{"formula": "gas-phase dissociative ionization e⁻ + SiMe3Et → SiMe3⁺ + C2H5 + 2 e⁻", "xc": "CCSD(T)//ωB97X-D3(BJ)", "remark": "not checked against measurements", "thermochemical reaction threshold ΔE(0 K) [eV]": 10.03}
{"formula": "gas-phase dissociative electron attachment e⁻ + Mo(iPrCp)H → Mo(iPrCp)⁻ + H", "xc": "B2GP-PLYP-D3(BJ)//ωB97X-D3(BJ)", "remark": "not checked against measurements; a ground state's spin is unsure", "thermochemical reaction threshold ΔE(0 K) [eV]": 2.30}
{"formula": "gas-phase dissociative ionization e⁻ + GaEt → Ga⁺ + C2H5 + 2 e⁻", "xc": "PBE0-D3(BJ)//ωB97X-D3(BJ)", "remark": "not checked against measurements", "thermochemical reaction threshold ΔE(0 K) [eV]": 8.36}
{"formula": "gas-phase ion-pair formation e⁻ + SnMeF3 → SnMeF2⁺ + F⁻ + e⁻", "xc": "CCSD(T)//ωB97X-D3(BJ)", "remark": "not checked against measurements", "thermochemical reaction threshold ΔE(0 K) [eV]": 9.98}
{"formula": "dissociative electron ionisation of an isolated PH molecule (products: P, H⁺, 2 e⁻)", "xc": "B2GP-PLYP-D3(BJ)//ωB97X-D3(BJ)", "remark": "not checked against measurements", "thermochemical reaction threshold ΔE(0 K) [eV]": 16.56}
{"formula": "gas-phase dissociative ionization e⁻ + Ta(NtBu)H2 → Ta(NtBu)H⁺ + H + 2 e⁻", "xc": "B2GP-PLYP-D3(BJ)//ωB97X-D3(BJ)", "remark": "not checked against measurements", "thermochemical reaction threshold ΔE(0 K) [eV]": 9.68}
{"formula": "O-atom loss on electron ionization of gaseous GeO(OH) (products: Ge(OH)⁺ + O + 2 e⁻)", "xc": "r2SCAN-D4//ωB97X-D3(BJ)", "remark": "not checked against measurements", "thermochemical reaction threshold ΔE(0 K) [eV]": 11.31}
{"formula": "gas-phase ion-pair formation e⁻ + InMe3(NH3) → InMe2(NH3)⁺ + CH3⁻ + e⁻", "xc": "r2SCAN-D4//ωB97X-D3(BJ)", "remark": "not checked against measurements", "thermochemical reaction threshold ΔE(0 K) [eV]": 7.77}
{"formula": "gas-phase dissociative ionization e⁻ + SbH2(OEt) → SbH2⁺ + OEt + 2 e⁻", "xc": "CCSD(T)//ωB97X-D3(BJ)", "remark": "not checked against measurements; a structure keeps a stray imaginary mode", "thermochemical reaction threshold ΔE(0 K) [eV]": 11.40}
{"formula": "gas-phase DEA reaction GaHI₂ + e⁻ → GaHI⁻ + I", "xc": "r2SCAN-D4//ωB97X-D3(BJ)", "remark": "not checked against measurements", "thermochemical reaction threshold ΔE(0 K) [eV]": 0.94}
{"formula": "gas-phase dissociative ionization e⁻ + NEtMe → MeN=CH2 + CH3⁺ + 2 e⁻", "case": "parent molecule: ethylmethylaminyl radical", "xc": "CCSD(T)//ωB97X-D3(BJ)", "remark": "not checked against measurements", "thermochemical reaction threshold ΔE(0 K) [eV]": 10.75}
{"formula": "gas-phase dissociative ionization e⁻ + IrCp(NH3) → Ir(NH3)⁺ + Cp + 2 e⁻", "xc": "PBE0-D3(BJ)//ωB97X-D3(BJ)", "remark": "not checked against measurements", "thermochemical reaction threshold ΔE(0 K) [eV]": 10.36}